Computed values

- MgPbSSe in P4/mmm: PBEsol average volume per atom 23.7 Å³ per atom
- MnNi2Zn4 in R-3m: r2SCAN average volume per atom 12.8 Å³ per atom